Calculated properties

At the level of a mean-field microkinetic model on optB88-vdW//rev-vdW-DF2 (worse than guessing on published processes), thermal ALD of Rh on Rh(211) from Rh(CH2CHCH2)(CO)2, then NH3 (doses: 10 Pa for 2 s then 100 Pa for 10 s, with 5 s purges) (remark: this model missed its lab check; every site acts as a step edge in the model; the precursor already loosens a ligand as it lands; the model has no sink for the precursor's carbon, so any that stays limits growth; self-limited growth, with solid C favoured) shows a net Rh growth per cycle (100 °C) of 0.17 atoms/nm².